Simulation summary

* Cu2Zn6Al (space group C2/m): DFT-r2SCAN Vzz at the Cu nucleus -1.13 ×10²¹ V/m², asymmetry parameter η of the Cu EFG tensor 0.39, absolute value of eQV_zz/h at the copper nucleus 6.03 MHz, highest zero-field quadrupole resonance frequency of the Cu nuclei 3.09 MHz, Vzz at the Al nucleus 2.06 ×10²¹ V/m², asymmetry parameter η of the Al EFG tensor 0.40
* V6NiRh5 (space group No. 71): DFT-r2SCAN atomic volume 13.2 Å^3/atom
* Co2Ni4Cu (space group No. 166): DFT-r2SCAN E_f 0.02 eV/atom
* B2 ScIr (space group Pm-3m): DFT-r2SCAN (remark: metallic, and in good metals electrons carry most of the heat) κe (Wiedemann–Franz, 300 K) 230 W m⁻¹ K⁻¹, ratio of bulk to shear moduli (K/G) 2.16, longitudinal wave speed cL 4.97 km/s, transverse acoustic velocity 2.66 km/s, average speed of sound 2.97 km/s, Debye characteristic temperature 347 K, minimum lattice thermal conductivity 0.88 W m⁻¹ K⁻¹